Q: What does BEEF-vdW give for a neutral Ag-on-Cu antisite defect in tetragonal CuAgAsO4 (space group I-4) (calculated in a cell of 28 atoms) (remark: doubtful: the moment doesn't fit the electron count, so bands are partly filled on this k-mesh)?
A: The net spin moment of the cell is 3.78 μB and the largest spin moment on one atom is 0.572 μB.

Task: estimate the DFT (r2SCAN) result for Mg substituting for Sc (site 2 of 2) in ScAl2N3 (space group Cm) (1 in 6).
Answer: net spin moment of the cell 1 μB and largest spin moment on one atom 0.231 μB

Task: estimate the r2SCAN+rVV10 result for Tl-site Zn in cubic TlMgF3 (space group Pm-3m) (1 out of 8).
Answer: net spin moment of the cell 1 μB and largest spin moment on one atom 0.340 μB

Q: What does vdW-DF-C09 give for Ta substituting for W in Sr2CaWN4 (space group Pmn21) (1 in 4) (remark: doubtful: the moment doesn't fit the electron count, so bands are partly filled on this k-mesh)?
A: The net spin moment of the cell is 0.661 μB and the largest spin moment on one atom is 0.205 μB.

Task: estimate the DFT-PBEsol result for Te-site As (next to 1 Cd and 3 Zn) in rhombohedral Zn4Cd3S3Te4 (space group R3m) (1 out of 12) (remark: doubtful: it relaxed to a cell whose proportions differ from the given one's by over 8%).
Answer: net spin moment of the cell 0.222 μB and largest spin moment on one atom 0.049 μB

Task: estimate the optPBE-vdW result for Sb-site Sn (site 2 of 2) in triclinic GeSbF5 (space group P1) (1 out of 4).
Answer: net spin moment of the cell 0.999 μB and largest spin moment on one atom 0.445 μB

Q: What does rVV10 give for Cu-site Ir in orthorhombic CuC2N3 (space group Cmcm) (25% Ir-doped) (remark: doubtful: the moment doesn't fit the electron count, so bands are partly filled on this k-mesh)?
A: The net spin moment of the cell is 1.222 μB and the largest spin moment on one atom is 0.578 μB.

Task: estimate the OFR2 result for O-site Cl (4-fold site) in trigonal FeRbS2O8 (space group P-3) (1 out of 24) (remark: not the ground state).
Answer: net spin moment of the cell 14 μB and largest spin moment on one atom 3.934 μB

Task: estimate the r2SCAN+D3(BJ)-ATM result for Zn-site Al in monoclinic Zn2SiO5 (space group Cm) (1 out of 8).
Answer: net spin moment of the cell 1 μB and largest spin moment on one atom 0.504 μB

Q: What does r2SCAN+rVV10 give for Al-site As in tetragonal Al2Ru (space group I4/mmm) (1 out of 18)?
A: The net spin moment of the cell is 1.998 μB and the largest spin moment on one atom is 0.243 μB.

Task: estimate the DFT-PBEsol result for a neutral missing Cl atom in cubic AgLuCs2Cl6 (space group Fm-3m) (calculated in a cell of 40 atoms).
Answer: net spin moment of the cell 1 μB and largest spin moment on one atom 0.313 μB

Q: What does hybrid DFT (HSE06) give for O-site N (next to 1 Nb and 2 V) in tetragonal NbVO4 (space group I-4m2) (1 out of 20)?
A: The net spin moment of the cell is 7 μB and the largest spin moment on one atom is 1.653 μB.

Q: What does r2SCAN+rVV10 give for Tl-site Zn (next to 2 At and 4 Br) in orthorhombic Tl4Br3At (space group Cmmm) (1 out of 16)?
A: The net spin moment of the cell is 1 μB and the largest spin moment on one atom is 0.393 μB.

Task: estimate the DFT-PBEsol result for N substituting for O (next to 1 Ti) in K2Ti2O5 (space group C2/m) (1 in 20).
Answer: net spin moment of the cell 1 μB and largest spin moment on one atom 0.586 μB

Q: What does HISS give for Nb-site Hf in orthorhombic Nb2SrKO6F (space group Immm) (1 out of 8) (remark: doubtful)?
A: The net spin moment of the cell is 1 μB.

Q: What does r2SCAN+D3(BJ)-ATM give for a neutral K self-interstitial in orthorhombic AuK2Sb (space group Cmcm) (calculated in a cell of 32 atoms) (remark: doubtful: the moment doesn't fit the electron count, so bands are partly filled on this k-mesh)?
A: The net spin moment of the cell is 0.501 μB and the largest spin moment on one atom is 0.060 μB.

Q: What does MS0 give for a neutral Y-on-In antisite defect (site 2 of 2) in rhombohedral In2YCsCl6 (space group R3) (calculated in a cell of 30 atoms)?
A: The net spin moment of the cell is 2 μB and the largest spin moment on one atom is 0.620 μB.

Task: estimate the DFT (LDA) result for O-site N (2-fold site) in orthorhombic MnSeO4 (space group Pnma) (3.12% N-doped) (remark: not the ground state).
Answer: net spin moment of the cell 39 μB and largest spin moment on one atom 4.788 μB

Task: estimate the r2SCAN+rVV10 result for a neutral B vacancy in HfRh3B (space group Pm-3m) (35-atom cell) (remark: doubtful).
Answer: net spin moment of the cell 1.025 μB

Task: estimate the DFT (r2SCAN) result for Y-site Ta (site 2 of 3) in monoclinic Y2O3 (space group C2/m) (1 out of 18).
Answer: net spin moment of the cell 2 μB and largest spin moment on one atom 0.783 μB

Task: estimate the DFT-PBEsol result for Bi substituting for Si in LiGaSi2O6 (space group C2/c) (1 in 8).
Answer: net spin moment of the cell 1 μB and largest spin moment on one atom 0.213 μB

Task: estimate the r2SCAN+rVV10 result for Sn-site Au in tetragonal SnSr2O4 (space group P42/ncm) (1 out of 4).
Answer: net spin moment of the cell 1 μB and largest spin moment on one atom 0.391 μB

Q: What does DFT-PBEsol give for Sc-site Mg in monoclinic InAlGaScN4 (space group Pm) (1 out of 4) (remark: doubtful: the moment doesn't fit the electron count, so bands are partly filled on this k-mesh)?
A: The net spin moment of the cell is 0.869 μB and the largest spin moment on one atom is 0.130 μB.

Task: estimate the DFT-PBEsol result for a neutral Mg vacancy (site 1 of 3) in Mg3In2SnO8 (space group Cm) (28-atom cell).
Answer: net spin moment of the cell 2 μB and largest spin moment on one atom 0.657 μB